Calculated properties

MnFe2Cl6 in Ibam; r2SCAN+U+rVV10; formation enthalpy: -1.27 eV atom⁻¹
V<sub>3</sub>P<sub>2</sub> in P4/m; r²SCAN; PDOS(E<sub>F</sub>) of vanadium 3d orbitals per eV per atom of V: 0.64; PDOS(E<sub>F</sub>) of phosphorus 3p orbitals per eV per atom of P: 0.057
Ag<sub>3</sub>SF<sub>2</sub> in Immm; r²SCAN (remark: metallic, and in good metals electrons carry most of the heat); electronic part of the thermal conductivity at room temperature derived from the electrical resistivity via the W–F law: 9.5 W/(m K); K/μ: 8.76; longitudinal wave velocity: 3.59 km/s; shear sound velocity: 1.13 km/s; average speed of sound: 1.29 km/s; Θ<sub>D</sub>: 152 K; κ<sub>min</sub>: 0.51 W/(m K)
Au<sub>7</sub>ZnIn<sub>2</sub>Sb<sub>2</sub> in I4/mmm; r²SCAN; ε″ (interband, 0.5 eV): 98; ε″ (interband, 0.75 eV): 66; ε″ (interband, 1 eV): 57; ε″ (interband, 1.25 eV): 42; ε″ (interband, 1.5 eV): 27; ε″ (interband, 2 eV): 17
LaMnN<sub>2</sub> in Pmmn; r2SCAN shifted to the HSE06 gap; a-axis refractive index at 589 nm: 4.16; index of refraction along b at a wavelength of 589 nm: 4.26; real part of the refractive index for E ∥ c at 589 nm: 3.77
Sr<sub>8</sub>Sb<sub>5</sub>S in I-4; r2SCAN+rVV10; antimony 5s occupation number per atom: 1.8; DOS-weighted average of E − E<sub>F</sub> over occupied Sb 5s states: -7.96 eV; antimony 5p occupation number per atom: 4.9; DOS-weighted average of E − E<sub>F</sub> over occupied Sb 5p states: -1.03 eV; sulfur 3p occupation number per atom: 5.4; DOS-weighted average of E − E<sub>F</sub> over occupied S 3p states: -2.67 eV
K<sub>2</sub>PbCu<sub>2</sub>Br<sub>6</sub> in C2/m; r2SCAN+rVV10; formation enthalpy: -1.08 eV atom⁻¹
FePd<sub>2</sub>Ag in R3m; r²SCAN; ρλ figure of merit along the worst transport axis: 16.2 ×10⁻¹⁶ Ω m²; transport spin polarisation: 32 %
Na<sub>4</sub>MgSi<sub>2</sub>Se<sub>6</sub> in C2; r²SCAN; elastic modulus c<sub>11</sub>: 67.4 GPa; elastic modulus c<sub>12</sub>: 16.0 GPa; elastic modulus c<sub>13</sub>: 17.6 GPa; elastic modulus c<sub>22</sub>: 66.2 GPa; elastic modulus c<sub>23</sub>: 14.6 GPa; elastic modulus c<sub>33</sub>: 54.5 GPa
Rb<sub>2</sub>CaCuBr<sub>6</sub> in P4/mmm; r2SCAN+rVV10; mean atomic volume: 31.5 A^3/atom
Sc<sub>6</sub>IrCu<sub>2</sub> in Immm; r²SCAN; R(450 nm): 46 %; R(550 nm): 55 %; R(633 nm): 56 %; R(650 nm): 56 %
CaRuB in P-6m2; r²SCAN; shortest Ru–B distance: 2.06 angstrom; shortest Ca–B distance: 3.03 angstrom
Ca3Al2As4 in Pnnm; r²SCAN; linear pressure coefficient of E<sub>g</sub>: -22.6 meV/GPa; calculated hydrostatic deformation potential of the gap (dE_g/dlnV): 1.06 eV; calculated change in the smallest direct energy gap per unit volumetric strain: 1.06 eV; modulus of hydrostatic compression: 46.9 GPa
CeCu2NpO2Se2 in P4mm; r²SCAN; shortest Ce–O distance: 2.35 angstrom; shortest Np–O distance: 2.35 angstrom; shortest Cu–Se distance: 2.50 angstrom
ZnAuO2 in R-3m; r²SCAN; V<sub>zz</sub> at the Zn nucleus: 1.03 ×10²¹ V/m²; η of the EFG at Zn: 0.00; magnitude of the Zn quadrupole coupling constant: 3.03 MHz; Zn NQR frequency ν<sub>NQR</sub> (highest line): 0.910 MHz; V<sub>zz</sub> at the O nucleus: 8.04 ×10²¹ V/m²; η of the EFG at O: 0.00
Ba4Cu3In in Pmm2; r²SCAN; shortest Cu–Cu distance: 2.52 angstrom; shortest Cu–In distance: 2.66 angstrom; shortest Ba–Cu distance: 3.24 angstrom